Computed values

Formula & Space group & System & Theory & Remark & Result \\
\hline
amorphous In-Ga-Zn oxide (In:Ga:Zn = 3:2:1) & - & O atom (bonded to 2 Ga and 2 Zn; 3.91 Å from the defect) at an O vacancy with one H 2.3 Å away (charge -1; as H on metal; the missing O was bonded to 2 In and 2 Ga; the metals nearest to the vacant site are In at 1.8 Å, Ga at 2.2 Å, In at 2.4 Å, Ga at 2.4 Å and In at 2.8 Å) & r²SCAN & such values missed their lab check; a learned potential made the glass; metals trap two of the electrons, and in HSE06 such forms are almost never as stable as charge +1 & C_Q(¹⁷O) 2.29 MHz; quadrupole asymmetry parameter η 0.43 \\
Si & Fd-3m, no. 227 & substitutional Te on the Si site at the 90° Shockley partial dislocation, Burgers vector 1/6⟨112⟩, line along ⟨110⟩, glide plane (111), core structure: glide set, with the single-period reconstruction, one defect per 15.4 Å of line & r²SCAN & - & distance between tellurium and its closest atom in the bulk, charge +2 2.63 Å; Löwdin atomic charge on Te in the bulk (q = +2) 0.43 e \\
Aurivillius-phase SrBi2Ta2O9 & Cmc2_1, no. 36 & Mn_i, in the growth that favours it most, with chemical potentials relative to the elements of -2.02 eV for Mn & r²SCAN with HSE06 band edges & a lower state may be missing; not checked against measurements & energy of defect formation with the Fermi level at the gap centre -0.32 eV \\
Si(OH)F2-NHSiH3 + 2 HF reaction in water (Si–N cleavage, silicon nitride cluster model) & - & 3 further explicit waters, etchant at 1 mol/L, its parts already together, associative path & r²SCAN-D4/SMD//B3LYP-D4 & this method missed its lab check; ωB97M-V's Si-N barriers are far below those from measured etch rates & largest free energy barrier at 25 °C measured from the reactants or any preceding minimum 34.0 kJ/mol; log₁₀(k_TST/s⁻¹) per bond (25 °C, [preassociated etchant] = 1 M) 6.8 \\
sodium adatom on tungsten (110) & - & - & r²SCAN+rVV10 & - & nearest-neighbor W distance at the saddle point of the minimum-barrier hop 3.15 Å; transition-state height above the clean surface's topmost atom, for the lowest-barrier hop 2.82 Å; atoms-in-molecules (AIM) charge at the saddle point of the minimum-barrier hop 0.83 e; absolute value of the Hirshfeld-projected spin moment on the adatom, easiest-hop TS 0.00 Bohr magnetons \\
non-crystalline In-Ga oxide of metal composition In:Ga = 3:1 & - & In atom (bonded to 5 O; to 6 O without the defect; 2.67 Å from the defect) at an O vacancy (charge +2; the missing O was bonded to 3 In and 1 Ga; nearest metals Ga at 2.0 Å, In at 2.3 Å, In at 2.7 Å, In at 2.8 Å and In at 3.1 Å) & r²SCAN & such values missed their lab check, which had only other elements; a learned potential made the glass & nuclear quadrupole interaction constant C_Q(¹¹⁵In) 317 MHz; quadrupole asymmetry parameter η 0.58 \\
aminated m-HfO2(001) bearing 3.8 μ-NH2 and 3.8 μ-OH per nm² & - & recoil ejection of H from the surface, kick along the outward normal to the H atom, which has 1 H-O bond to the surface and lies 1.39 Å below the highest atom, 1.06 nm² cell at 0 K & HSE06 on r²SCAN geometries & not checked against measurements & unrelaxed removal energy of neutral H (all atoms fixed) 5.38 eV \\
the reaction TiCl4* → TiCl3* + Cl* on Al-terminated γ-TiAl(110) precovered with 3.7 CH3CH(CH2)CH3 per nm² & - & 1.37 nm² cell & rev-vdW-DF2 & this method missed its lab check on clean surfaces' barriers; the barrier may be too high, as the path starts above the reactants' lowest state; the surface itself rearranges; the layer rearranges into a higher form than its reference, and a lower one may exist; may include a further rebuilding of the surface & ΔE_a,app (covered − clean), with gas-phase reference states 1.54 eV \\